Relaxed structures from a DFT study of an O vacancy near the interface of amorphous Al2O3 on β-Ga2O3(-201)

They can include metastable forms and reference structures, such as a clean host or a free molecule. Learned potentials proposed many of the starting structures, and made any amorphous part.

A reaction's end (Al48Ga60H2O161, charge +2), relaxed in HSE06:
271
Lattice="10.5862 0 0 0.3246 10.5813 0 0 0 25.3893" pbc="T T T"
Al 0.409 9.984 0.031
Ga 5.928 8.725 0.133
Ga 3.629 6.691 0.228
Ga 7.78 0.186 0.417
Ga 9.834 2.278 0.366
Ga 1.635 4.264 0.475
O 3.324 4.891 0.823
O 5.402 6.98 0.769
O 7.568 9.115 1.029
O 0.939 2.695 1.097
O 0.352 5.554 1.079
O 4.728 9.99 1.11
O 9.547 0.497 1.175
O 6.168 4.059 1.183
O 8.353 6.173 1.172
O 6.618 1.473 1.273
O 3.845 1.943 1.26
O 2.573 7.727 1.296
O 10.447 8.526 1.311
O 1.805 10.461 1.325
O 8.768 3.418 1.408
Ga 6.41 5.922 2.009
Ga 4.301 3.795 2.086
Ga 2.04 1.628 2.243
Ga 1 7.22 2.247
Ga 8.652 8.058 2.181
Ga 3.179 9.309 2.164
Ga 5.037 0.822 2.422
Ga 7.236 2.931 2.493
Ga 9.343 4.977 2.473
Ga 10.81 10.136 2.629
O 4.9 5.344 3.118
O 7.079 7.39 3.141
O 2.724 3.244 3.16
O 3.287 0.408 3.306
O 5.478 2.545 3.348
O 9.864 6.739 3.266
O 7.646 4.656 3.375
O 2.036 6.062 3.441
O 4.251 8.217 3.43
O 1.452 8.856 3.411
O 9.224 9.476 3.449
O 0.589 1.101 3.491
O 6.419 10.283 3.523
O 8.292 1.796 3.615
O 10.484 3.959 3.577
Ga 3.75 6.523 3.95
Ga 5.955 8.559 4.008
Ga 7.764 0.126 4.148
Ga 9.978 2.292 4.147
Ga 1.623 4.387 4.066
Ga 9.755 6.875 5.131
Ga 3.194 0.512 5.158
Ga 5.383 2.637 5.198
Ga 7.565 4.76 5.215
Ga 1.38 8.95 5.244
O 4.886 0.957 5.741
O 7.068 3.084 5.781
O 9.26 5.21 5.753
O 0.843 7.282 5.758
O 3.058 9.432 5.77
O 1.492 4.484 5.942
O 3.665 6.603 5.873
O 5.858 8.7 5.905
O 7.686 0.251 5.999
O 2.07 1.701 5.986
O 9.872 2.39 6.007
O 4.237 3.824 5.964
O 6.419 5.947 5.974
O 8.613 8.041 5.963
O 10.802 10.154 6.005
Ga 4.856 5.374 6.93
Ga 7.055 7.481 6.95
Ga 4.098 8.339 6.941
Ga 0.504 1.131 6.972
Ga 8.113 2.018 7.013
Ga 2.683 3.243 6.958
Ga 10.293 4.139 6.993
Ga 1.899 6.229 6.955
Ga 9.23 9.58 6.966
Ga 6.257 10.467 6.969
O 9.322 0.77 8.01
O 6.559 1.422 8.012
O 0.925 2.897 8.008
O 8.738 3.56 8.033
O 3.116 5.008 7.976
O 0.35 5.656 8.015
O 5.275 7.11 7.992
O 2.523 7.777 7.965
O 7.458 9.213 7.993
O 4.719 9.876 7.99
O 1.533 0.078 8.242
O 3.717 2.195 8.238
O 8.076 6.429 8.246
O 10.25 8.53 8.239
O 5.885 4.328 8.25
Ga 3.243 0.497 8.736
Ga 1.368 8.967 8.734
Ga 5.419 2.63 8.756
Ga 7.584 4.755 8.789
Ga 9.778 6.847 8.779
Ga 9.221 0.875 9.85
Ga 3.027 5.086 9.819
Ga 5.209 7.194 9.845
Ga 7.371 9.316 9.841
Ga 0.823 2.999 9.854
O 2.516 3.435 10.448
O 9.043 9.789 10.443
O 0.317 1.331 10.451
O 4.678 5.55 10.495
O 6.879 7.653 10.462
O 3.146 0.584 10.623
O 5.351 2.713 10.635
O 1.874 6.271 10.61
O 1.252 9.075 10.621
O 6.216 10.497 10.649
O 8.089 2.063 10.681
O 10.264 4.192 10.672
O 7.512 4.87 10.685
O 9.692 6.973 10.672
O 4.038 8.355 10.668
Ga 2.443 7.834 11.549
Ga 1.363 0.241 11.64
Ga 6.515 1.465 11.624
Ga 3.582 2.301 11.601
Ga 0.302 5.734 11.623
Ga 4.653 9.93 11.626
Ga 8.702 3.627 11.663
Ga 5.79 4.469 11.662
Ga 7.91 6.608 11.744
Ga 10.089 8.704 11.657
O 2.02 1.781 12.649
O 4.773 1.12 12.712
O 4.273 3.793 12.654
O 6.293 6.042 12.716
O 0.832 7.411 12.713
O 8.55 8.159 12.701
O 2.873 9.573 12.674
O 10.702 10.238 12.674
O 6.999 3.286 12.752
O 9.153 5.418 12.813
O 7.521 0.424 12.884
O 9.745 2.59 12.875
O 1.365 4.688 12.895
O 5.634 8.856 12.867
O 3.312 6.769 13.108
Ga 9.219 0.912 13.33
Ga 0.86 2.984 13.387
Ga 3.126 4.905 13.373
Ga 7.326 9.319 13.393
Ga 5.111 7.219 13.485
Al 1.613 6.866 14.241
Al 2.793 9.756 14.436
Al 4.711 1.241 14.507
Al 6.926 3.382 14.535
H 10.407 9.082 14.455
Al 9.221 5.554 14.624
O 6.34 1.769 15.045
O 4.431 10.214 14.969
O 0.32 5.95 15.108
H 10.322 8.673 15.084
O 1.297 0.278 15.153
O 9.148 1.087 15.189
O 0.805 2.947 15.233
O 8.563 3.907 15.179
O 5.68 4.541 15.189
O 2.865 5.192 15.184
O 2.283 8.215 15.177
O 7.174 9.466 15.231
O 3.564 2.386 15.321
O 5.333 7.353 15.324
O 8.065 6.73 15.363
Al 6.449 6.064 15.903
Al 1.941 1.749 15.995
Al 7.317 0.58 16.127
Al 4.073 3.969 16.1
Al 9.739 2.766 16.193
Al 5.506 9.066 16.16
Al 10.575 10.529 16.211
Al 1.317 5.17 16.528
Al 8.283 8.229 16.583
O 8.971 9.885 16.829
Al 2.332 8.326 16.994
O 5.682 0.103 17.106
O 0.134 1.446 17.164
O 10.472 4.188 17.222
O 7.9 1.987 17.308
O 3.939 9.078 17.268
O 2.666 4.239 17.37
O 6.924 5.264 17.388
O 1.48 6.807 17.379
O 6.669 8.087 17.386
O 1.054 9.523 17.373
O 2.641 1.066 17.53
O 5.057 3.603 17.653
O 9.279 7.175 17.712
Al 4.117 0.154 17.955
Al 6.891 3.448 18.117
Al 1.121 0.467 18.295
Al 8.159 5.962 18.418
Al 3.776 4.2 18.731
Al 0.299 7.442 18.736
Al 7.66 0.869 18.968
Al 10.163 4.135 18.958
O 8.41 4.258 18.977
Al 6.579 8.367 19.157
O 6.457 2.107 19.294
O 10.637 5.782 19.581
O 2.052 7.97 19.604
O 7.531 9.78 19.587
O 4.305 0.519 19.697
O 4.114 5.642 19.666
O 7.442 6.886 19.734
O 4.874 8.44 19.723
O 9.099 0.802 19.889
O 0.424 2.928 19.881
O 10.252 8.655 19.897
O 1.122 0.219 19.955
O 3.395 3.028 19.993
Al 3.563 7.26 20.124
Al 5.053 2.178 20.381
Al 9.014 9.697 20.843
Al 4.349 9.793 20.835
Al 10.495 1.34 20.927
Al 1.872 3.149 20.864
Al 1.171 9.156 20.868
O 5.689 3.807 21.046
Al 0.252 5.876 21.341
Al 4.943 5.386 21.397
Al 7.924 6.573 21.426
O 1.596 4.726 21.705
O 9.166 5.302 21.843
O 4.033 6.954 21.8
O 2.853 9.483 21.782
O 8.581 8.123 21.909
O 10.54 10.303 21.9
O 5.292 1.552 22.035
O 1.53 1.875 21.967
O 0.841 7.393 21.995
O 6.342 6.321 22.084
O 5.507 9.395 22.086
O 9.453 2.276 22.245
O 7.757 0.066 22.28
Al 6.108 0.15 22.768
Al 5.532 3.225 22.831
O 4.218 4.512 22.839
Al 5.432 7.727 22.842
Al 8.831 3.79 22.925
Al 9.197 0.713 23.22
Al 2.568 4.816 23.219
O 7.138 3.757 23.52
Al 3.053 9.466 23.58
Al 1.685 1.766 23.699
Al 0.924 7.434 23.737
Al 8.575 8.35 23.672
O 6.87 8.03 23.988
O 3.008 0.586 24.116
O 1.987 3.454 24.171
O 2.132 6.205 24.226
O 9.81 7.096 24.23
O 4.223 8.223 24.191
O 1.471 9.011 24.263
O 0.184 1.071 24.361
O 9.703 4.215 24.41
O 9.356 9.786 24.385
O 5.224 2.481 24.453
O 6.162 10.558 24.515
O 8.217 1.716 24.68
Al 4.448 1.02 25.162
Al 6.787 2.923 25.177
Al 9.542 5.715 25.301
